Simulation summary

MgGa₂Se₂Te₂ (C2) was studied in r2SCAN meta-GGA, where its mean atomic volume equals 29.1 Å³/atom.

BeAu₂SiSe₄ (I-42m) was studied in PET-OMAD-S (machine-learned potential), where its mean atomic volume equals 21.8 Å³/atom.

Within HSE06 hybrid DFT, LaLu2Cu (P4mm) is found to have a mean atomic volume of 27.7 Å³/atom.

Be₂PbSiP₄ (I-4) was studied in PET-OMat-S (machine-learned potential), where its mean atomic volume equals 18.9 Å³/atom.

AlB₂N₃ (I-4m2) was studied in MACE-MPA-0 (machine-learned potential), where its mean atomic volume equals 7.4 Å³/atom.

Within MS-B86bl, Al₂BP₃ (P3m1) is found to have a mean atomic volume of 17.8 Å³/atom.

Within DFT-LDA, MoCuAl2 (P4/mmm) is found to have a mean atomic volume of 13.5 Å³/atom.

Within EAM (force field), Ag5Pb (R32) is found to have a mean atomic volume of 19.3 Å³/atom.